Calculated properties

1. a-InGaZnO₄ model prepared by cooling at 270 K/ps, O atom (bonded to 2 Ga and 1 Zn; 3.11 Å from the defect) at an O vacancy (charge 0; the missing O was bonded to 2 Ga and 1 Zn; nearest metals Zn at 1.6 Å, Ga at 1.8 Å, Ga at 1.8 Å, Zn at 3.2 Å and In at 3.4 Å): r2SCAN (remark: not checked against measurements; a learned potential made the glass; with the core hole its sign may differ) initial-state O 1s binding-energy shift (relative to its element's mean in the defect-free film) 0.34 eV, initial-state O 1s binding-energy shift (relative to the same atom without the defect) 0.12 eV
2. antiparallel bilayer PtSe₂ with AbC AcB stacking, vertical pressure Pz = 8 GPa, site labels in bottom-up order, uppercase anions: rev-vdW-DF2 (remark: not checked against measurements; sensitive to the choice of valence shells) interlayer spacing between the facing atomic planes 2.306 Å
3. In-Ga-Zn oxide (amorphous, 1:3:6 metal atomic ratio), Ga atom (neighbours O at 1.84, 1.86 and 1.86 Å; nearest metal Ga at 2.61 Å; 3.25 Å from the defect) with the most spin in its sphere at an O vacancy holding one H (charge 0; as H on metal; the missing O was bonded to 1 Ga and 3 Zn; nearest metals Zn at 1.5 Å, Ga at 2.1 Å, Zn at 2.6 Å, Zn at 3.1 Å and Ga at 3.2 Å): r2SCAN (remark: not checked against measurements; a learned potential made the glass; this method's Ga and In couplings were 30 to 70% too small in two measured radicals; the isotropic part lacks core polarization; this form is never the stable one in HSE06) isotropic ⁶⁹Ga hyperfine coupling 1009 MHz, principal ⁶⁹Ga hyperfine value (smallest in size) 942 MHz, principal ⁶⁹Ga hyperfine value (middle in size) 948 MHz, principal ⁶⁹Ga hyperfine value (largest in size) 1137 MHz
4. CaRu2As2 in I4/mmm, r2SCAN structure: PBEsol + Boltzmann transport with a constant mean free path (remark: not checked against measurements) transverse orbital magnetoresistance Δρ/ρ (averaged over three axes, with field times mean free path at 100 T nm) 0.41 %, transverse orbital magnetoresistance Δρ/ρ (averaged over three axes, with field times mean free path at 1000 T nm) 16 %, longitudinal orbital magnetoresistance Δρ/ρ (averaged over three axes, with field times mean free path at 100 T nm) 0.15 %, longitudinal orbital magnetoresistance Δρ/ρ (averaged over three axes, with field times mean free path at 1000 T nm) 5.7 %
5. amorphous HfO2 with 6.7 OH per nm², reaction butanal → C4H7O* + H* (as an enolate), 1.19 nm² cell: HSE06-D3(BJ)//r2SCAN+rVV10 (remark: r2SCAN+rVV10 missed its lab check on barriers; one patch of a glass that a learned potential made) activation barrier (from the adsorbed state) 0.96 eV, transition-state energy (relative to the separated reactants) -0.27 eV
6. two-atom system of uncharged I and Tl in free space, lowest electronic state found, head-on collision, vs. center-of-mass energy: scalar-relativistic Hartree-Fock (remark: not checked against measurements; lacks spin-orbit coupling, which matters here) distance of closest approach (at 1 eV) 2.191 Å, distance of closest approach (at 3 eV) 2.084 Å, distance of closest approach (at 10 eV) 1.873 Å, distance of closest approach (at 30 eV) 1.614 Å, distance of closest approach (at 100 eV) 1.311 Å
7. β-silicon carbide, silicon monovacancy (VSi), 3C polytype, charge +1, spin 1/2, about C2v symmetry, nucleus: Si with 4 C at 1.85 to 1.90 Å, 1.85 Å from the atom with the most spin, mean of 6 alike: r2SCAN on HSE06 geometries (remark: a lower, rearranged state exists; the state is in doubt; may be spin-contaminated; the isotropic part lacks core polarization) isotropic ²⁹Si hyperfine coupling a 29.8 MHz, axial ²⁹Si hyperfine coupling b (A∥ = a + 2b) 0.90 MHz
8. gas-phase dissociation FeCp(NH2)⁻ → FeCp⁻ + NH2: ωB97M-V//ωB97X-D3(BJ) (remark: not checked against measurements) dissociation energy at 0 K 3.48 eV
9. F-43m 3C-SiC with 0.926% Te occupancy of the C site (4.5×10²⁰ cm⁻³), neutral dopants arranged periodically, fixed undoped r2SCAN cell, without spin-orbit interaction: LAK on r2SCAN geometries (remark: not checked against measurements) Fermi level above the conduction band edge (undoped host with as many electrons in jellium) 0.457 eV
10. ZB indium phosphide, hafnium-on-indium substitution (HfIn), 1×10²⁰ cm⁻³ of defects in the +1 charge state, neglecting phonon-carrier scattering: r2SCAN + T-matrix and Boltzmann transport (remark: this method missed its lab check on dopants that give free carriers; the defect's scattering is probably a little low) mean phonon-defect scattering rate (0.5 THz) 0.054 ns⁻¹, mean phonon-defect scattering rate (1 THz) 1.4 ns⁻¹, mean phonon-defect scattering rate (1.5 THz) 13 ns⁻¹, mean phonon-defect scattering rate (2 THz) 24 ns⁻¹, mean phonon-defect scattering rate (3 THz) 11 ns⁻¹
11. clean (110) surface of molybdenum, reaction MoCl5 → MoCl4* + Cl* at a full inhibitor layer of 1-octanethiol (bound by OctSH → C8H17S* + ½ H2; 5.9 per nm²), 1.54 nm² supercell, gas pressure 10 Pa: transition-state theory on optB88-vdW//r2SCAN+rVV10 (remark: not checked against measurements; from a constrained structure, not a true saddle; the adsorbed precursor is ionized, so this holds only at about one per cell; the top may be a constrained point on the way into the layer; with estimated vibrations) log10 of the rate constant of the reaction from the adsorbed state in s⁻¹ (400 °C) -17.0
12. aqueous-phase scission of the silicon–carbon bond in Si(NH₂)₃-CH₂SiH₃ (a molecular model for SiCN) by the F⁻ ion, plus 3 explicit H2O, etchant conc. 1 M, proceeding associatively: LC-ωPBE-D3(BJ)/SMD//B3LYP-D4 (remark: this method missed its lab check) Gibbs energy of the reactant complex relative to the separated reactants (25 °C) 30.2 kJ/mol, Gibbs energy of the first transition state relative to the separated reactants (Si-F forms, 25 °C) 79.5 kJ/mol, Gibbs energy of the intermediate relative to the separated reactants (adduct, 25 °C) 68.2 kJ/mol, Gibbs energy of the second transition state relative to the separated reactants (Si-C breaks and H transfer, 25 °C) 162.6 kJ/mol, Gibbs energy of the product complex relative to the separated reactants (25 °C) -32.9 kJ/mol
13. reaction Rh(Me-amd)* → Rh(CH3NC(CH2)NCH3)* + H* on Si-terminated MnP-type RhSi(011) (axes b < a < c), Me-amd: N,N'-dimethylacetamidinate: harmonic transition-state theory on rev-vdW-DF2 (remark: this method missed its lab check on barriers) log10 of the forward rate constant in s⁻¹ (200 °C) -0.9, log10 of the forward rate constant in s⁻¹ (300 °C) 1.3, log10 of the forward rate constant in s⁻¹ (400 °C) 2.8, log10 of the backward rate constant in s⁻¹ (300 °C, per site at unit coverages) 3.5
14. Si–N bond cleavage by H2O, aided by H₂PO₄⁻(aq), in the SiF₃-N(SiH₃)₂ cluster model of silicon nitride, plus 3 explicit H2O, etchant conc. 1 M, proceeding associatively: PBE0-D3(BJ)/SMD//B3LYP-D4 (remark: this method missed its lab check; another path, with a much lower barrier, may be taken instead; ωB97M-V's Si-N barriers are far below those from measured etch rates) Gibbs energy barrier at 25 °C (largest rise from the reactants or any minimum reached first, even off the path) 46.5 kJ/mol, log10 of the Eyring rate per bond in s⁻¹ (25 °C, 1 mol/L of etchant) 4.7
15. hydrogenated amorphous silicon (a-Si:H) containing 10% hydrogen (H₁₂Si₁₀₈ supercell), one CO2 molecule, guest in the most stable position of one cell, its centre 2.53 Å from the nearest atom of the empty glass, nearest guest–host pair O–H at 2.52 Å: r2SCAN+rVV10 (remark: not checked against measurements; a learned potential made the glass; for the intact gas, which may also react with the glass) solution energy (from the free gas, negative if bound) -0.33 eV, zero-point correction to the solution energy 0.02 eV
16. ZrPd₂ in I4/mmm, no. 139, relaxed using the r2SCAN functional: LAK + Boltzmann transport with a constant relaxation time (remark: the same calculation in r2SCAN missed its lab check on Hall coefficients for a constant mean free path; the lattice has imaginary phonons at 295 K in one or more functionals; the mean Hall coefficient's sign depends on the scattering that is assumed; so anisotropic that a polycrystal's value can lie far from the mean) ordinary weak-field Hall coefficient at 295 K (negative if electron-like) (field along a) -6.66 ×10⁻¹⁰ m³/C, ordinary weak-field Hall coefficient at 295 K (negative if electron-like) (field along c) 0.668 ×10⁻¹⁰ m³/C, ordinary weak-field Hall coefficient at 295 K (negative if electron-like) (averaged over directions) -4.22 ×10⁻¹⁰ m³/C
17. two-atom system of uncharged H and Cu in free space, lowest-lying state found, classical elastic scattering, repulsive part of the interaction, vs. relative kinetic energy: scalar-relativistic LDA (remark: not checked against measurements) momentum-transfer cross section (at 100 eV) 0.711 Å², momentum-transfer cross section (at 300 eV) 0.340 Å², momentum-transfer cross section (at 1000 eV) 0.125 Å², momentum-transfer cross section (at 3000 eV) 0.0379 Å²
18. polar orthorhombic (Pca21) HfO2 with W on 6.25% of the cation sites and compensating vacancies on 3.12% of the cation sites, stress-free, one quasi-random Hf29W2O64 cell: r2SCAN+rVV10 mean static permittivity (at fixed strain) 22.4, static permittivity along the long axis a (at fixed strain) 20.2, static permittivity along b (at fixed strain) 23.1, static permittivity along the polar axis c (at fixed strain) 23.9
19. Au (gold) in Fm3̄m, no. 225, vacancy-mediated copper diffusion on the gold sublattice, path: the lowest for long-range travel: PBEsol (remark: a rival form or path lies close; this method missed its lab check) migration volume (positive if pressure raises the barrier) 2.9 Å³, slope of the migration barrier with tensile biaxial strain in the (111) plane (minimum over orientations) -27 meV/%, slope of the migration barrier with tensile biaxial strain in the (111) plane (maximum over orientations) -13 meV/%, slope of the migration barrier with tensile strain under uniaxial stress along [100] (minimum over orientations) -40 meV/%, slope of the migration barrier with tensile strain under uniaxial stress along [100] (maximum over orientations) 17 meV/%
20. gaseous CHClI, name: chloroiodomethyl radical: binary-encounter-Bethe (BEB) theory on Hartree-Fock orbitals with an ωB97M-V threshold (remark: not checked against measurements) total electron-impact ionization cross section at 10 eV 0.238 Å², total electron-impact ionization cross section at 12 eV 0.884 Å², total electron-impact ionization cross section at 15 eV 2.39 Å², total electron-impact ionization cross section at 20 eV 4.87 Å², total electron-impact ionization cross section at 30 eV 7.99 Å², total electron-impact ionization cross section at 50 eV 10.2 Å²
21. low quartz (silica), fluorine-on-oxygen substitution (FO), ground-state configuration in each charge state: r2SCAN (remark: not checked against measurements) relaxation volume (charge -1, Fermi level at the valence band top) 0.9 Å³, relaxation volume (charge -1, Fermi level at the conduction band bottom) -14.0 Å³, slope of the formation energy with tensile biaxial strain in the (001) plane (charge -1, Fermi level at the valence band top) -19 meV/%, slope of the formation energy with tensile strain under uniaxial stress along [100] (charge -1, Fermi level at the valence band top, minimum over orientations) -19 meV/%, slope of the formation energy with tensile strain under uniaxial stress along [100] (charge -1, Fermi level at the valence band top, maximum over orientations) 4 meV/%
22. Zr impurity replacing Hf at the 180° DW on (010) in the polar o-phase (Pca2_1) of Hf₀.₅Zr₀.₅O₂, with the tetragonal pattern kept and the polar layers in register, cations ordered in planes that alternate along c, at -2% biaxial strain across the polar axis, charge 0, defect at (0, 0, 0) of the non-polar parent's cell, one defect per 53 Å² of wall: PBEsol on r2SCAN+rVV10 geometries (remark: not checked against measurements) binding energy to the wall (positive if they attract) 0.066 eV, size of its energy difference between the two domains 0.000 eV
23. Gd-substituted polar orthorhombic Hf₀.₅Zr₀.₅O₂ with Gd on 6.25% of cation sites and 1.56% of the O sites vacant to compensate it, (111) layer under equibiaxial strain of +2%, one Hf₁₅Zr₁₅Gd₂O₆₃ special quasi-random cell, domain-wall-free polarization reversal through the tetragonal phase: PBEsol (remark: not checked against measurements; the tetragonal structure is distorted) switching barrier 33.1 meV per formula unit, energy of the reversed state relative to the start, with the dopants left in place 13.2 meV per formula unit, spontaneous polarization (half the charge switched along c) 43.8 μC/cm²
24. solid Ga(iPr-amd)3, molecular crystal, space group R3, 1 formula unit per primitive cell, hypothetical packing copied from the In analogue, an ordered model of a disordered crystal: rev-vdW-DF2 (remark: this method missed its lab check on differences between like compounds) change in zero-point energy on sublimation -3.5 kJ/mol
25. CHCHCH(a) → C₂H₂(a) + CH(a), NiSi(111), Ni/Si termination: RPBE//rev-vdW-DF2 (remark: a much lower path may exist) activation barrier from the adsorbed reactant 1.78 eV
26. gaseous PdBr, name: palladium monobromide: binary-encounter-Bethe (BEB) theory on Hartree-Fock orbitals with an ωB97M-V threshold (remark: not checked against measurements; its ionization threshold is unsure; Hartree-Fock's electronic state may differ from DFT's) total electron-impact ionization cross section at 10 eV 0.284 Å², total electron-impact ionization cross section at 12 eV 1.26 Å², total electron-impact ionization cross section at 15 eV 2.87 Å², total electron-impact ionization cross section at 20 eV 5.27 Å², total electron-impact ionization cross section at 30 eV 8.01 Å², total electron-impact ionization cross section at 50 eV 9.87 Å²
27. amorphous Al2O3 with 7.2 OH per nm², AsH3 adsorbed, 1.11 nm² cell, gas at 10 Pa: transition-state theory on optB88-vdW//r2SCAN+rVV10 (remark: not checked against measurements; one patch of a glass that a learned potential made; the slab has a lower form) log10 of the equilibrium fractional coverage by the intact molecule, ignoring reactions (250 °C) -7.6
28. clean NiAl(110), surface Al atom (bonded to 6 Ni and 2 Al, and to Cl of the adsorbate; 0.2 Å above the adsorbate-free surface's top heavy atom; one of 4 alike) beside intact adsorbed WCl5, at a coverage of 1.08/nm²: r2SCAN ΔSCF on r2SCAN+rVV10 geometries (remark: its lab check passed, but had no case like this; its calibration, in a metal, may not carry over; may include a change of magnetic state) core-level Al 2p3/2 binding energy (from the Fermi level, calibrated to one measured line) 72.87 eV
29. amorphous In-Zn oxide (In:Zn = 5:1), O atom (bonded to 3 In and 1 Zn; 1.85 Å from the defect) at interstitial H (charge +1; as a hydroxyl; nearest metals In at 2.4 Å, Zn at 2.5 Å, In at 2.6 Å, Zn at 2.9 Å and In at 3.2 Å): LAK on r2SCAN geometries (remark: such values missed their lab check; a learned potential made the glass) quadrupole coupling C_Q of ¹⁷O 1.55 MHz
30. a-TiO₂ with an OH site density of 4.1 sites/nm², reaction [C4H9S]* + TiCl4 → Cl* + [C4H9S]TiCl3 at a full inhibitor layer of butanethiol (bound by BuSH + OH* → C4H9S* + H2O; 2.7 per nm²), less one molecule per cell,, in-plane cell area 1.46 nm²: r2SCAN+rVV10 (remark: not checked against measurements; in the adsorbed product the ligand only bridges to the surface; one patch of a glass that a learned potential made) reaction energy (from the separated reactants to the adsorbed products) -1.19 eV
31. product complex of the gas-phase reaction Hf(N(CH3)2)3Cp + Si(NH2)4 → Hf(NHSi(NH2)3)(N(CH3)2)2Cp + HN(CH3)2, singlet; second reactant: a molecular model of an amino group; surface modeled: silicon nitride: ωB97M-V//ωB97X-D3(BJ) (remark: not checked against measurements) enthalpy at 298 K relative to the separated reactants -63.6 kJ/mol
32. dissociation of In(OH)₂⁺ into In(OH)⁺ and OH in the gas phase: ωB97M-V//ωB97X-D3(BJ) (remark: not checked against measurements) dissociation energy at 0 K 3.13 eV